Computed values

Crystal  Space group  System  Method  Remark  Result
process FeOF(g) + e⁻ → FeO(g) + F⁺(g) + 2e⁻  -  -  r2SCAN-D4//ωB97X-D3(BJ)  not checked against measurements; a ground state's spin is unsure  thermodynamic threshold energy at 0 K 22.54 eV
bare Mo(110) surface  -  MoO2Cl2 adsorbed on a full inhibitor layer of pivalic acid (bound by tBuCOOH → C5H9O* + O* + ½ H2; 2.6 per nm²), less one molecule per cell,, 1.54 nm² cell  r2SCAN+rVV10  not checked against measurements  molecular adsorption energy (negative if bound) -4.23 eV
nickel hafnium antimonide (Ni2HfSb)  P6_3/mmc  r2SCAN structure  r2SCAN + Boltzmann transport with a constant mean free path  this method missed its lab check; so anisotropic that a polycrystal's value can lie far from the mean  1/(e·abs(mean RH)) at 295 K 2.00 ×10²² cm⁻³; μ_Hall/ℓ (T = 295 K, MFP ℓ in nm) 2.06 cm²/Vs
W at the Σ5 (310)[001] symmetric tilt grain boundary in fcc Rh  -  substituting for Rh, 4.38 solute atoms per nm²  PBEsol + Landauer transport  the same calculation in r2SCAN missed its lab check on pure metals' clean boundaries; may not be converged  increase in resistance-area product over the clean boundary 0.137 fΩ m²; Sharvin-corrected specific resistance 0.681 fΩ m²; mean electron reflectance 61.5 %; Landauer conductance per unit cross-sectional area 0.9039 ×10¹⁵ S/m²
intermediate in the aqueous cleavage of the Ge-O bond of GeH2(SiH3)-OH (a cluster model of SiGe) by HF with H3O⁺  -  3 further explicit waters, etchant at 1 mol/L, its parts already together, associative path; at this point: adduct  B3LYP-D4/C-PCM  -  Ge–O distance to the leaving group 2.433 angstrom; germanium–fluorine distance in the new bond 1.903 angstrom; angle of the new bond relative to the bond to the leaving group 175 degrees
RP-phase Ca2HfO4  -  (001) film at -2% biaxial strain, space group Pbca  r2SCAN+rVV10  not checked against measurements  calculated energy gap 5.07 eV
amorphous Al2O3 surface with an OH density of 7.2 nm⁻²  -  reaction MoCl5 → MoCl4* + Cl* at a full inhibitor layer of methanethiol (bound by MeSH + OH* → CH3S* + H2O; 4.5 per nm²), 1.11 nm² cell  r2SCAN+rVV10  not checked against measurements; in the adsorbed product the ligand only bridges to the surface; one patch of a glass that a learned potential made; the slab has a lower form  E(adsorbed products) − E(separated reactants) 0.31 eV
baddeleyite-type hafnium(IV) oxide  -  diffusion of interstitial hydrogen, path: the lowest for long-range travel within one plane, charge +1  r2SCAN  a rival form or path lies close; not checked against measurements  migration volume (positive if pressure raises the barrier) 1.2 Å³; ∂Em/∂ε_biax in the (001) plane, tensile strain positive -3 meV/%; slope of the hopping barrier versus tensile strain for uniaxial loading along [100] 4 meV/%
reaction Ru(tmm)(CO)3(g) + AlCl3(g) + 1/2 H2(g) → RuAl(s) + 2 C2H2(g) + 3 CO(g) + 3 HCl(g)  -  tmm: trimethylenemethane  r2SCAN+rVV10//rev-vdW-DF2  this method missed its lab check, putting depositions too far uphill  E_elec(products) − E_elec(reactants) 9.22 eV; reaction Gibbs energy at 200 °C with all gaseous species at partial pressures of 1 bar 4.84 eV; reaction Gibbs energy at 300 °C with all gaseous species at partial pressures of 1 bar 4.03 eV; reaction Gibbs energy at 400 °C with all gaseous species at partial pressures of 1 bar 3.22 eV
one W atom on free-standing pristine monolayer 1H-WSe2, at 2% biaxial tension  -  -  r2SCAN+rVV10  this method missed its lab check; the top is a crossing of two electronic states  transition-state energy for penetration relative to the free atom -0.96 eV; ΔETS for passing through the sheet (ref. bulk W) 7.40 eV
rutile TiO2 with 1 Al for Ti and 1 Ta for Ti in 8 formula units  -  lowest arrangement found, (110) film at -2% biaxial strain, space group Cm  r2SCAN+rVV10  not checked against measurements; for one orientation of the dopants  greatest distance of any O atom from its ideal site 0.07 angstrom
amorphous La2Si2O7 network  -  reaction Si-O + H2O → Si-OH + H-O of one molecule with one Si-O bond, mean over 3 typical bonds  rev-vdW-DF2 on r2SCAN+rVV10 geometries  barely checked against measurements; a learned potential made the glass; probably about 0.2 eV too low, to judge by coupled cluster on molecules; the search is unsure in glasses with a metal; at some sites the attacked bond doesn't fully break; a higher saddle may lie on the way; at some sites a higher saddle may lie on the way; at some sites it includes the molecule's move from another atom, where it may react more easily  activation energy Ea from the lowest-energy pre-reaction state at the bond 1.23 eV
hydrogenated amorphous silicon carbon nitride (SiCN:H) with 39 at.% H (model composition Si36N22C28H54)  -  one Xe atom, at one cell's bottleneck, centred 0.98 Å from the nearest atom of the undisturbed glass, closest contact Xe to H 2.59 Å  r2SCAN+rVV10  not checked against measurements; the glass is a bond-switching model  ETS − E_gas for permeation (TS: highest point of the easiest path through the glass, gas: free-gas reference state) 1.43 eV; migration energy Em (deepest site to the peak of the lowest-barrier path across the glass) 1.50 eV; ΔZPE (permeation barrier) 0.01 eV
aqueous-phase reaction between H2O and Si(OH)3(OGa(OH)2(H2O)) producing Si(OH)4 and Ga(OH)3(H2O)  -  undissociated molecules at 1 mol/L in pure water, no explicit solvent  r2SCAN-D4/SMD//B3LYP-D4  checked against only a few measurements  Gibbs free energy of reaction at 25 °C 11.9 kJ/mol
[1-210]-tilt symmetric grain boundary on (20-21) in hcp-Ti  -  -  PBEsol + Landauer transport  the same calculation in r2SCAN missed its lab check; the boundary changed form in its last relaxation; its magnetic state is unsure  Sharvin-corrected specific resistance 1.82 fΩ m²; mean electron reflectance 53.3 %; Landauer conductance per unit cross-sectional area 0.2936 ×10¹⁵ S/m²
InGaZnO4 in a low-density amorphous state at 5.24 g/cm³  -  Ga atom (with a share of the trapped electrons; neighbours O at 1.87, 1.91 and 1.96 Å; nearest metal Zn at 2.45 Å; 3.39 Å from the defect) at an O vacancy (charge 0; the missing O was bonded to 2 In and 1 Ga; nearest metals In at 2.4 Å, In at 2.5 Å, Ga at 3.1 Å, Ga at 3.4 Å and In at 3.5 Å)  r2SCAN  a learned potential made the glass  number of s electrons gained within the atom's sphere on introducing the defect 0.13
Al2Sc  Fd-3m  0.2 at.% excess Sc  PBEsol + transition-state theory with r2SCAN vibrations  the same calculation in r2SCAN missed its lab check on diffusion in compounds; a lower path may exist  Ea(Df.u., 300 °C) for net transport of whole formula units, non-tracer 1.53 eV; lg(D/(cm²/s)) for net, non-tracer transport of entire formula units, T = 100 °C -24.8; lg(D/(cm²/s)) for net, non-tracer transport of entire formula units, T = 300 °C -17.6; lg(D/(cm²/s)) for net, non-tracer transport of entire formula units, T = 400 °C -15.6
gaseous IF4  -  name: iodine tetrafluoride  B2GP-PLYP-D3(BJ)//ωB97X-D3(BJ)  not checked against measurements  vertical IE 11.40 eV; first adiabatic ionization energy 9.73 eV; E(neutral) − E(anion) with both at the neutral equilibrium geometry 3.44 eV; EA_ad 4.82 eV; anion VDE 5.23 eV
WSi2  I4/mmm  free-standing 0.46 nm diameter [100] nanowire, 4 atoms per repeat, as W2Si2, 300 K, current along the wire  RPBE on rescaled r2SCAN geometries  not checked against measurements; the relaxation wasn't fully converged; functionals differ widely on its moments  G_ball 3.68 G₀; ballistic conductance per unit cross-sectional area 1.67 ×10¹⁵ S/m²; Sharvin conductance per unit area relative to the bulk value 12.8; conductivity relative to bulk at the same constant relaxation time 12.7; relative contribution of the majority spin channel to the total ballistic conductance 54 %
(0001) face of alpha-quartz SiO2 bearing 9.7 geminal silanols per square nanometer  -  etch step (*O)SiCl3 + HCl(g) + H2O(g) → *OH + H2O(g) + SiCl4(g) (HCl breaking the last Si-O back bond, with H2O as the proton's relay; once the site has reacted with 1 HCl), 1.44 nm² cell  transition-state theory on HSE06-D3(BJ)//r2SCAN+rVV10 with a ωB97M-V cluster correction  r2SCAN+rVV10 missed its lab check on barriers; a lower adsorbed state, with the proton already passed, may exist  log10 of the rate constant in s⁻¹ for passage from the adsorbed state through the TS at 25 °C -7.5; log10 of the rate constant in s⁻¹ for passage from the adsorbed state through the TS at 250 °C 1.1; log10 of the rate constant in s⁻¹ for passage from the adsorbed state through the TS at 600 °C 5.7
CH3CNHC* dissociation to CH3CNC* + H* at the (0001) surface of ruthenium  -  -  r2SCAN+rVV10//rev-vdW-DF2  the same calculation in rev-vdW-DF2 missed its lab check  activation energy from the adsorbed reactant 1.26 eV
an adlayer of CH3C on Cu(111)  -  0.9 nm² cell  rev-vdW-DF2  -  integral formation energy per adsorbate at 1.1 nm⁻², CH4(g)/H2(g) references 2.84 eV; integral formation energy per adsorbate at 2.2 nm⁻², CH4(g)/H2(g) references 2.81 eV; integral formation energy per adsorbate at 3.3 nm⁻², CH4(g)/H2(g) references 2.80 eV; integral formation energy per adsorbate at 4.4 nm⁻², CH4(g)/H2(g) references 2.78 eV; integral formation energy per adsorbate at 5.5 nm⁻², CH4(g)/H2(g) references 2.84 eV; integral formation energy per adsorbate at 6.7 nm⁻², CH4(g)/H2(g) references 2.90 eV
diamond cubic Si  Fd-3m  interstitial Pt, charge +1, spin 1/2, about C2h symmetry, nucleus: Si with 4 Si at 2.32 to 2.58 Å and 1 Pt at 2.39 Å, with the most spin, mean of 2 alike  r2SCAN on HSE06 geometries  probably depends on the cell's size  Voronoi spin population of the atom 0.087 electrons
β-Si3N4(0001) (6.0 NH2/nm², 6.0 NH/nm²)  -  C atom (in C9H21O3Ti; bonded to H, O and 2 C; one of 3 alike) of the adsorbed product of the step N-H* + Ti(OiPr)4 → N-Ti(OiPr)3* + iPrOH, coverage 0.67 per nm²  r2SCAN+rVV10  the product may have lower forms  C-H bond distance 1.10 angstrom; C-O bond distance 1.41 angstrom; C-C bond distance 1.52 angstrom; height along the surface normal, measured from the adsorbate-free slab's topmost heavy atom 2.9 angstrom
in-plane diffusion of the Al self-interstitial at the Σ5 (310)[001] symmetric tilt GB of CsCl-type RhAl  -  -  PBEsol  not checked against measurements  diffusion barrier along [001] 1.29 eV
gas-phase reaction InH2Me → InHMe + H  -  -  ωB97M(2)//PBE0-D3(BJ)  not checked against measurements  bond strength as the dissociation enthalpy at T = 298 K 300.0 kJ/mol
gas-phase dissociation InMe(PH3) → In(PH3) + CH3  -  -  r2SCAN-D4//ωB97X-D3(BJ)  not checked against measurements  dissociation energy at 0 K 1.99 eV
sulfur–bismuth neutral-atom pair in isolation  -  lowest electronic state found, relative to the separate atoms  scalar-relativistic LDA  not checked against measurements  pair interaction energy at an interatomic distance of 0.3 Å 7792.2 eV; pair interaction energy at an interatomic distance of 0.35 Å 5268.4 eV; pair interaction energy at an interatomic distance of 0.4 Å 3672.2 eV; pair interaction energy at an interatomic distance of 0.45 Å 2620.5 eV; pair interaction energy at an interatomic distance of 0.5 Å 1915.8 eV; pair interaction energy at an interatomic distance of 0.6 Å 1095.6 eV
BN  F-43m  vacancy of B next to a vacancy of N, charge +1, spin 1/2, about Cs symmetry, nucleus: N with 4 B at 1.56 to 1.59 Å, 2.45 Å from the atom with the most spin  DD-PBE0 on HSE06 geometries  -  isotropic part of the nitrogen-14 hyperfine tensor 6.96 MHz; axial part b of the ¹⁴N hyperfine interaction (A∥ = a_iso + 2b) 2.36 MHz; e²Qq/h (¹⁴N) 0.12 MHz; Voronoi spin population of the atom 0.037 electrons
TaN (tantalum(III) nitride)  Fm-3m  in shear on (001) along [110], other stresses relaxed  r2SCAN  in r2SCAN the structure is unstable, or nearly so, even before it's strained  volumetric strain at a shear strain of 35% 1.1 %; volumetric strain at a shear strain of 38.5% 1.6 %; volumetric strain at a shear strain of 40.2% 2.1 %; volumetric strain at a shear strain of 42% 2.6 %; volumetric strain at a shear strain of 42.9% 3.0 %; volumetric strain at a shear strain of 43.8% 3.7 %
CH3C on Ni(111)  -  0.85 nm² cell  RPBE//rev-vdW-DF2  not checked against measurements  integral formation energy per adsorbate at 1.2 nm⁻², CH4(g)/H2(g) references 1.95 eV; integral formation energy per adsorbate at 3.5 nm⁻², CH4(g)/H2(g) references 1.99 eV; integral formation energy per adsorbate at 4.7 nm⁻², CH4(g)/H2(g) references 2.00 eV; integral formation energy per adsorbate at 5.9 nm⁻², CH4(g)/H2(g) references 2.09 eV; integral formation energy per adsorbate at 7.1 nm⁻², CH4(g)/H2(g) references 2.19 eV; integral formation energy per adsorbate at 8.3 nm⁻², CH4(g)/H2(g) references 2.30 eV
amorphous indium zinc oxide with an atomic In:Zn ratio of 1:1  -  O atom (neighbours Zn at 1.93 Å (which has 4 O), Zn at 1.96 Å (4 O), Zn at 2.01 Å (4 O), In at 2.22 Å (6 O)), defect-free, quenched sample 3  r2SCAN ΔSCF  not checked against measurements; a learned potential made the glass  ΔEB(O 1s) with respect to the pristine-film O average -0.15 eV